We ran harmonic transition-state theory on rev-vdW-DF2 on the reaction Ru(tmm)(CO)3* → Ru(tmm)(CO)2* + CO* on Ru(0001) precovered with 10.1 O per nm² (1.59 nm² cell, tmm: trimethylenemethane) (remark: this method missed its lab check on clean surfaces' barriers; may be too fast, as any rise to the separated fragments isn't counted) and found that its lg(k_fwd/s⁻¹) at 200 °C is 10.0, its lg(k_fwd/s⁻¹) at 300 °C is 10.5, its lg(k_fwd/s⁻¹) at 400 °C is 10.8 and its log10 of the reactive sticking probability at 300 °C, assuming no blocking by the layer is 0.0.

We ran r²SCAN + T-matrix and Boltzmann transport on Ga-site Si in zinc-blende gallium monophosphide (No. 216) (defect charge +1, carrier-phonon scattering not included) (remark: this method missed its lab check on dopants that give free carriers; the defect's scattering is probably a little low) and found that its concentration of defects at which the phonon thermal conductivity at room temperature falls by 10% is 2.2e+19 per cm³ and its concentration of defects at which the phonon thermal conductivity at room temperature falls by 50% is 2.9e+20 per cm³.

We ran transition-state theory on rev-vdW-DF2//r²SCAN+rVV10 on Mo(CO)6 adsorbed on amorphous WO₃ slab with a surface OH density of 4.1 per nm², modeling the native oxide on tungsten (A = 1.46 nm², P = 10 Pa) (remark: not checked against measurements; one patch of a glass that a learned potential made) and found that its base-10 logarithm of the equilibrium fractional coverage of the intact adsorbate at 250 °C, without reactions is -9.2.

We ran RPBE//r²SCAN+rVV10 on the etch step (*Si)SiCl3 → *SiCl + SiCl2(g) (SiCl2 leaving; once the site has reacted with 2 Cl2; Ge in place of one of the site's Si neighbours) on Si(100)-(2×1), with one Cl on each dimer atom (1.18 nm² cell) (remark: not checked against measurements; includes the strain of a crowded layer) and found that its reaction energy to the separated products, at the best site found is -0.84 eV and its energy of reaction to the adsorbed products, desorption energy not included is 0.01 eV.

We ran r2SCAN meta-GGA on C-for-Si substitution at the (110) twin interface in MnP-type NiSi (1 solute atom per 0.68 nm²) (remark: not checked against measurements; the fracture surfaces are metastable) and found that its Rice-Wang embrittlement energy per solute atom, signed negative for embrittlers and positive for cohesion enhancers, solute at its lowest-energy site on either fracture surface is -1.06 eV, its ΔW_sep (solute at its lowest-energy fracture-surface site) is -0.25 J m⁻² and its surface segregation energy from a substitutional site in bulk NiSi, solute at its most stable site on either fracture surface (negative if bound) is -1.58 eV.

We ran TASK on a silicon vacancy near the interface between SiO₂ and Si₀.₇₅Ge₀.₂₅(001) strained to the Si lattice (in the Si₀.₇₅Ge₀.₂₅, 0.6 Å away from interface 2, site bonded to 2 oxygen and 2 silicon atoms) (remark: one site in one model; one charge is only metastable; includes a wider rearrangement of the stack; not converged with the cell's size; the same calculation in HSE06 missed its lab check) and found that its +1/0 trap level above the Si₀.₇₅Ge₀.₂₅ valence band edge is -0.28 eV, its 0/-1 trap level above the Si₀.₇₅Ge₀.₂₅ valence band edge is 1.28 eV and its 0/-2 trap level above the Si₀.₇₅Ge₀.₂₅ valence band edge is 0.94 eV.

We ran GGA-PBEsol on interstitial F in zinc-blende GeSi (ordered approximant, net defect charge -1 e) and found that its F–Ge distance (4th to 6th nearest Ge atoms) is 2.91 Å and its bond-stretching force constant k between F and its 4th through 6th closest Ge atoms is 0.7 eV/Å².

We ran r²SCAN ΔSCF on HSE06 geometries on an O atom (bonded to 2 Si at 1.64 to 1.66 Å with an angle of 134°; 2.7 Å from the defect's centre; 3.1 Å into the amorphous SiO2 from the interface) at an O vacancy (charge 0; 5.3 Å into the amorphous SiO2 from the interface) in a stack of SiO2 on Si(001) (remark: atoms' shifts narrowly missed their lab check; one small model of the interface) and found that its O 1s binding energy shift relative to the average inside the defect-free amorphous SiO₂ is -0.52 eV.

We ran rev-vdW-DF2 on a single C adatom on bare AlN(10-10) (remark: the same calculation in r2SCAN+rVV10 missed its lab check on barriers; the program warned about an electronic state) and found that its Ea for hopping along the fast-diffusion direction is 2.040 eV and its hopping diffusion barrier along the second easiest direction is 2.476 eV.

We ran r²SCAN on r²SCAN+rVV10 geometries on a free-standing HfO₂ slab (parent phase: monoclinic P21/c, orientation: (011), cation layers: 8) (1 H₂O adsorbed on each surface per 37 Å² cell) (remark: not checked against measurements; sensitive to the arrangement of H) and found that its absolute difference in E_vac between the top and bottom surfaces is 0.00 eV.

When Ta₃Ca₂Na₂O₁₀ (No. 139) (r2SCAN-relaxed structure) is calculated with LAK, the a-axis ρ₀λ figure of merit in the constant-mean-free-path approximation is 33.4 ×10⁻¹⁶ Ω m², the resistivity–mean free path product for transport along c, constant-λ approximation is 66600 ×10⁻¹⁶ Ω m² and the ρ·λ (constant-MFP model, with ρ taken as 3/Tr σ) is 50.0 ×10⁻¹⁶ Ω m².

We ran PBEsol on rescaled r²SCAN geometries on an unsupported (111) film with a thickness of 1.42 nm, made of scandium trialuminide (No. 221) (number of atomic layers N = 6) and found that its DOS at EF is 0.411 states/(eV atom).